Computed values

Mg at the Σ5 (310)[001] symmetric tilt grain boundary in bcc W, dopant on W site, 6.3 dopant atoms/nm²
functional: PBEsol with spin–orbit coupling + Landauer transport
remark: the same calculation in r2SCAN missed its lab check on pure metals' clean boundaries; the solute changed the boundary's structure; may not be converged
specific resistance added to the clean boundary's: 1.41 fΩ m²
specific resistance: 2.65 fΩ m²
mean electron reflection probability: 68.2 %
Landauer conductance per area: 0.2569 ×10¹⁵ S/m²

Br-terminated Si(100)-(2×1) (one Br per dimer atom), etch step (*Si)2(*SiBr)SiBr + MeOH(g) → (*Si)2(*SiBr)Si(OCH3) + HBr(g) (MeOH replacing Br), 1.18 nm² surface cell
functional: transition-state theory on rev-vdW-DF2//r2SCAN+rVV10
remark: r2SCAN+rVV10 missed its lab check on barriers; this method's largest rise lies between other states
log10 of the rate of crossing the barrier in s⁻¹ (from the gas at 1 Torr, per free site, 25 °C): -10.1
log10 of the rate of crossing the barrier in s⁻¹ (from the gas at 1 Torr, per free site, 250 °C): -5.5
log10 of the rate of crossing the barrier in s⁻¹ (from the gas at 1 Torr, per free site, 600 °C): -3.0
log10 of the rate constant of crossing the barrier in s⁻¹ (from the adsorbed state, 25 °C): -3.5
log10 of the rate constant of crossing the barrier in s⁻¹ (from the adsorbed state, 250 °C): 2.1

α-Al2O3 in R-3c, Ge on Al's site next to Mg on Al's site, in its lowest form at each charge
functional: DD-r2SCAN
remark: the pair may not be bound; not checked against measurements
lowest principal value of the elastic dipole (positive if it expands the crystal) (charge -2, Fermi level at the valence band top): 10.8 eV
middle principal value of the elastic dipole (positive if it expands the crystal) (charge -2, Fermi level at the valence band top): 37.5 eV
highest principal value of the elastic dipole (positive if it expands the crystal) (charge -2, Fermi level at the valence band top): 42.1 eV

SiH3Cl(ads) → SiH2Cl(ads) + H(ads) on Ti5Si3(0001) with mixed Si/Ti termination
functional: RPBE//rev-vdW-DF2
remark: not checked against measurements; the program warned about an electronic state
reaction energy (each species adsorbed separately): -0.99 eV

the second intermediate in the aqueous cleavage of the Si-N bond of Si(OH)F2-NHSiH3 (a cluster model of silicon nitride) by HF2⁻ with NH4⁺, 3 further explicit waters, etchant at 1 mol/L, its parts already together, associative path; at this point: adduct
functional: ωB97M-V/SMD//B3LYP-D4
Si-N Wiberg bond order (bond to the leaving group): 0.44
intrinsic atomic orbital charge on the central Si: 2.00 e
intrinsic atomic orbital charge on the leaving N: -0.95 e

amorphous Ga-Zn mixed oxide with a molar Ga-to-Zn ratio of 1:1, O atom (bonded to 3 Ga at 1.89 to 1.91 Å), undefected host, quenched structure no. 5
functional: LAK on r2SCAN geometries
remark: such values missed their lab check; a learned potential made the glass
quadrupole coupling C_Q of ¹⁷O: 4.78 MHz

gas-phase reaction Sc(Me-amd)Cp2 → ScCp2 + Me-amd, Me-amd: N,N'-dimethylacetamidinate
functional: a collision-limit estimate on CCSD(T)//PBE0-D3(BJ) with Lindemann falloff
remark: not checked against measurements; the program warned about an electronic state
log10 of an upper bound on the rate constant in s⁻¹ (300 °C, in 100 Pa of N2): -21.3

gas-phase formation of MoO(CH3O)4 and HCl from MoO(CH3O)3Cl and CH3OH by protonolysis
functional: ωB97M-V//ωB97X-D3(BJ)
remark: this method missed its lab check on transition metals' reaction enthalpies
reaction enthalpy at 298 K: 23.9 kJ/mol
Gibbs energy of reaction at 100 °C and 1 bar: 35.0 kJ/mol
Gibbs energy of reaction at 200 °C and 1 bar: 38.0 kJ/mol
Gibbs energy of reaction at 300 °C and 1 bar: 40.9 kJ/mol
Gibbs energy of reaction at 400 °C and 1 bar: 43.8 kJ/mol

Ru/o-ZrO2/Ru stack in short circuit ((111)-oriented Pca2_1 film, (0001)-oriented metal), 6 cation planes thick, hcp Ru strained to fit the film, abrupt single-domain model, polarization counted from cubic fluorite, with 1/2 O added for each outermost cation at its top interface
functional: r2SCAN+rVV10
remark: not checked against measurements
difference between the polarities in the two interfaces' mean electron barrier (polarized up minus down): -0.05 eV
energy difference between the polarities (polarized up minus down): -0.56 J/m²
voltage on the top electrode that makes both polarities equally stable (to first order): 0.81 V

bare amorphous InGaZnO4, etch step NF3(g) → F (on 2 Zn) + NF2 (on 1 O) (NF3 breaking its N-F bond), 1.16 nm² cell
functional: rev-vdW-DF2//r2SCAN+rVV10
remark: not checked against measurements; one patch of a glass that a learned potential made
activation barrier (from the adsorbed state): 0.17 eV
transition-state energy (relative to the separated reactants): -0.16 eV
reverse barrier: 1.58 eV
overall barrier (largest rise from any state to a later one): 0.17 eV

w-aluminum nitride, defect pair of a substitutional Li impurity at the Al site and a substitutional Ti impurity at the Al site (LiAl–TiAl), charge 0, spin 1/2, about Cs symmetry, nucleus: Li with 4 N at 1.94 to 2.34 Å, part of the defect, 2.34 Å from the atom with the most spin
functional: HSE06
isotropic ⁷Li hyperfine coupling a: -7.33 MHz
axial ⁷Li hyperfine coupling b (A∥ = a + 2b): 2.80 MHz
quadrupole coupling eQVzz/h of ⁷Li: -0.37 MHz
field-gradient asymmetry η: 0.48
net spin on the atom (in its Voronoi cell): 0.024 electrons
net s spin on the atom (in its PAW sphere): -0.001 electrons

aminated monoclinic HfO2(001) with 3.8 bridging NH2 and 3.8 bridging OH per nm², band of the bend of OH bonded to two Hf (the higher in wavenumber of 2 such; 3 modes per cell) at the reacting site before the step N-H* + HfCl4 → N-HfCl3* + HCl, cell area 1.1 nm²
functional: rev-vdW-DF2
remark: such values missed their lab check in r2SCAN+rVV10
harmonic wavenumber (intensity-weighted mean): 1199 cm-1

the reaction Al(CH3O)Cl* → AlCl* + CH3O* on Al-terminated D023-ZrAl3(110)
functional: RPBE//rev-vdW-DF2
activation barrier from the adsorbed reactant: 0.74 eV

yttrium-doped HfO2, monoclinic P21/c polymorph, 6.25% cation-site substitution, 1.56% of O sites vacant as compensation, epitaxially strained to the (001) plane of the polar phase at +3% biaxial strain, in its own lowest-energy orientation, single Hf30Y2O63 SQS
functional: HSE06 on r2SCAN+rVV10 geometries
remark: not checked against measurements
energy relative to the polar Pca21 film: -113.6 meV per formula unit

4H-silicon carbide, defect pair of the C self-interstitial and a F interstitial defect (C_i–F_i), 4H polytype, charge -3, atom: Si with 5 C at 1.82 to 1.98 Å, 2.0 Å from the defect
functional: r2SCAN
Bader charge of Si (ground state): 2.79 e
change in the Bader charge of Si (from the perfect crystal): 0.06 e

Zr/Al(111) (single adatom, B step, triangular microfacet)
functional: PBEsol
remark: a lower site may have been missed; the adatom is metastable, as it's lower once it enters or rearranges the surface
energy at the step's foot relative to the terrace: -1.153 eV

reaction Ru(CH2CHCHCH2)(PhEt)* → Ru(CH2CHCHCH)(PhEt)* + H* on Ru(0001) precovered with 1.3 PhEt per nm², 1.59 nm² cell, PhEt: ethylbenzene
functional: harmonic transition-state theory on optB88-vdW//rev-vdW-DF2
remark: the same calculation in rev-vdW-DF2 missed its lab check on clean surfaces' barriers; an adsorbate's ring lies on the surface, and has nearly left its metal; may be too fast, as any rise to the separated fragments isn't counted
log10 of the forward rate constant in s⁻¹ (200 °C): 8.6
log10 of the forward rate constant in s⁻¹ (300 °C): 9.2
log10 of the forward rate constant in s⁻¹ (400 °C): 9.7

reaction Cu(Me-amd)* → Cu* + Me-amd* on Al-terminated θ-CuAl2(001), Me-amd: N,N'-dimethylacetamidinate
functional: rev-vdW-DF2
remark: this method missed its lab check; the saddle has no imaginary mode on a rigid slab
activation barrier from the adsorbed reactant: 0.27 eV
energy of the transition state relative to the gas-phase reactant: -4.16 eV

intermetallic Os2Al3 in No. 139, unsupported Ø 1.5 nm nanowire with [100] axial orientation, made, 40 atoms per unit cell, composition Al24Os16
functional: r2SCAN
remark: not checked against measurements; magnetic here, unlike the bulk, perhaps spuriously
excess energy over the bulk crystal (0 K): 0.549 eV/atom
excess energy per nominal surface area (0 K): 2.41 J/m²

intermetallic Ru2Al3 in No. 139, substitutional Zn impurity at the Ru site (ZnRu), rich limits from the elemental reference phases or the onset of spontaneous vacancy formation, neglecting secondary compound phases
functional: RPBE on r2SCAN geometries
remark: not checked against measurements
solution energy (Ru-rich, Zn from bulk Zn): 1.58 eV
solution energy (Al-rich, Zn from bulk Zn): -0.11 eV

intermetallic Cu3Sn in No. 59, D0a, b < c < a, uniaxial tension along [001], other stresses relaxed
functional: PBEsol
remark: not checked against measurements
engineering tensile strain at the peak stress: 15 %

hydroxylated α-cristobalite SiO2(101) (single silanols, 4.9 OH/nm²), reaction Sn-O-H* + InMe3 → Sn-O-InMe2* + CH4 (next cycle's ligand exchange; following O-H* + SnCl4 → O-SnCl3* + HCl and then O-SnCl3* + H2O → O-SnCl2(OH)* + HCl and then O-SnCl2(OH)* + H2O → O-SnCl(OH)2* + HCl and then O-SnCl(OH)2* + H2O → O-Sn(OH)3* + HCl; the grafted Sn is bonded to one O and one OH of the surface), 1.63 nm² supercell
functional: r2SCAN+rVV10
remark: not checked against measurements; the starting surface has a lower form
adsorption energy before reaction (negative if bound): -1.03 eV

Nb6 cluster adsorbed on monolayer MoSe2, not reacted with the substrate
functional: HSE06+D3(BJ)//r2SCAN+rVV10
remark: the same calculation in r2SCAN+rVV10 missed its lab check
energy of the heaped or upright form less the flat-lying form: -2.41 eV

second intermediate in the aqueous oxidation of the Ge-Si bond of GeH2F-SiH3 (a cluster model of SiGe) by HO2⁻, 3 further explicit waters, etchant at 1 mol/L, multistep oxidation; at this point: with the bond whole
functional: ωB97M-V/SMD//B3LYP-D4
Ge-Si Wiberg bond order (bond to the leaving group): 0.57
intrinsic atomic orbital charge on the central Ge: 0.39 e
intrinsic atomic orbital charge on the leaving Si: 0.77 e

a-Al2O3-coated a-InGaZnO4, Al atom (bonded to 4 O at 1.74 to 2.15 Å and 1 S at 2.35 Å; bonded to the added S; 3.3 Å into the amorphous Al2O3 from the interface) at an O vacancy with added S (charge +2; 5.6 Å into the amorphous Al2O3 from the interface) in a stack
functional: PBEsol ΔSCF on HSE06 geometries
remark: atoms' shifts narrowly missed their lab check; one small model of the interface; includes a wider rearrangement of the stack; the frozen core made Al's shifts 12% off in test molecules
core-level Al 2p binding-energy shift (relative to the mean line inside the amorphous Al2O3 without the defect): 0.74 eV
initial-state part of the Al 2p shift (relative to the mean line inside the amorphous Al2O3 without the defect): 1.03 eV
final-state (screening) part of the Al 2p shift (relative to the mean line inside the amorphous Al2O3 without the defect): -0.29 eV

sodium chloride in No. 225, cleavage along the (110) plane, cleaved between atomic layers 1.98 Å apart, each surface terminated by both Na and Cl
functional: r2SCAN
traction (at a rigid opening of 2.6 Å): 0.92 GPa

In-substituted 4H-SiC (P63mc, dopant concentration 7.6×10²⁰ cm⁻³, 1.56% of Si positions), neutral dopant in a periodic supercell, hexagonal site with 4 C neighbors, undoped r2SCAN lattice parameters, 3m site symmetry, without SOC
functional: LAK on r2SCAN geometries
remark: not checked against measurements; another form is close in energy, and other methods may prefer it; its carriers are neither clearly free nor bound; the valence band edge is ill-defined
computed mean energy of the minority-spin impurity band in the gap (above the valence band edge): 0.13 eV
computed bottom of the minority-spin impurity band in the gap (above the valence band edge): 0.04 eV
computed top of the minority-spin impurity band in the gap (above the valence band edge): 0.23 eV
filling of the minority-spin impurity band in the gap: 32 %
share on In of the minority-spin impurity band in the gap: 12 %
share on In's neighbors of the minority-spin impurity band in the gap: 28 %

amorphous oxide with a metal composition of In:Ga:Zn = 1:3:2, 12 O atoms (those within 4 Å of the defect) at an O vacancy (charge +2; the missing O was bonded to 2 Ga and 1 Zn; nearest metals Ga at 1.9 Å, Zn at 2.1 Å, Ga at 2.6 Å, Ga at 3.2 Å and Zn at 3.3 Å)
functional: r2SCAN
remark: not checked against measurements; a learned potential made the glass; without the cell's charged background, about 0.2 eV higher per unit of positive charge
mean initial-state O 1s binding-energy shift (relative to the same atoms without the defect): 0.06 eV

bulk diffusion of F in Rh
functional: r2SCAN
remark: this method missed its lab check
activation energy including any defect formation: 2.46 eV

monoclinic HfO2(010) between TiN(001) electrodes with 3.7 more O per nm², Ti atom (bonded to 6 N at 1.84 to 2.40 Å; bonded to the added N; 0.3 Å outside the electrode's outer plane) at N on O's site (2.1 Å into the monoclinic HfO2(010) from the electrode's outer plane) in a stack
functional: r2SCAN ΔSCF
remark: atoms' shifts narrowly missed their lab check; one small model of the interface
core-level Ti 2p3/2 binding energy (from the Fermi level, calibrated to one measured line): 455.81 eV
core-level Ti 2p binding-energy shift (relative to the mean line inside the electrode without the defect): 0.84 eV

gaseous Lu(OH)3, name: trihydroxolutetium
functional: binary-encounter-Bethe (BEB) theory on G0W0 levels//ωB97X-D3(BJ)
remark: not checked against measurements
peak total electron-impact ionization cross section: 10.2 Å²
electron energy at the peak of the ionization cross section: 102 eV

amorphous In-Zn mixed oxide with a molar In-to-Zn ratio of 1:2, O atom (neighbours Zn at 1.95 Å (which has 4 O), Zn at 2.00 Å (4 O), In at 2.06 Å (6 O), In at 2.31 Å (5 O)), quenched structure 1, no defects, broadening of 1 eV, energy axis shifted so the ZnO peak matches experiment
functional: r2SCAN with half a core hole
remark: such values missed their lab check; a learned potential made the glass
onset of the O K-edge absorption (where the cross-section reaches 0.25 Mb): 531.15 eV
centroid of the O K-edge absorption (over 528 to 548 eV): 538.88 eV
peak energy of the O K-edge absorption (1st of 2 peaks): 533.3 eV
peak energy of the O K-edge absorption (2nd of 2 peaks): 540.5 eV